Computed values

We ran HSE06 ΔSCF on r²SCAN geometries on an In substitutional paired with the Si self-interstitial in diamond cubic elemental silicon (charge +1, atom: Si with 1 In at 2.49 Å and 9 Si at 2.59 to 3.00 Å, part of the defect) (remark: such values missed their lab check; one k-point can split like atoms by about 0.3 eV; the frozen core may make Si's shifts 10 to 20% too large) and found that its core-level Si 2p binding-energy shift (relative to the perfect crystal) is 1.18 eV. When a Si atom (bonded to 1 O at 1.61 Å, 1 Cl at 2.26 Å and 2 Si at 2.39 to 2.40 Å; bonded to the added Cl; 1.5 Å into the Si from the interface) at a regular Si-Si bond with added Cl (charge +1; 1.5 Å into the Si from the interface) in a stack of SiO2 on Si(001) (model 2) is calculated with HSE06 ΔSCF (remark: atoms' shifts narrowly missed their lab check; one small model of the interface; the named bond stays whole, and another breaks; the frozen core made Si's shifts 12% too large in test molecules), the core-level Si 2p binding-energy shift (relative to the same atom without the defect) is 0.83 eV. We ran HSE06 ΔSCF on a Si atom (bonded to 4 O at 1.62 to 1.66 Å; 0.6 Å into the amorphous SiO2 from the interface) in a stack of monoclinic-phase (001) ZrO2 on top of a-SiO2 (remark: atoms' shifts narrowly missed their lab check; one small model of the interface; the frozen core made Si's shifts 12% too large in test molecules) and found that its core-level Si 2p binding-energy shift (relative to the mean line inside the amorphous SiO2) is -0.60 eV. We ran HSE06 ΔSCF on a Si atom (bonded to 2 O at 1.65 to 1.66 Å and 2 Si at 2.34 to 2.38 Å; 0.5 Å into the Si from the interface) in a stack of HfO2-on-silicon system with (001) substrate orientation (remark: atoms' shifts narrowly missed their lab check; one small model of the interface; the frozen core made Si's shifts 12% too large in test molecules) and found that its core-level Si 2p binding-energy shift (relative to the mean line inside the Si) is 1.67 eV.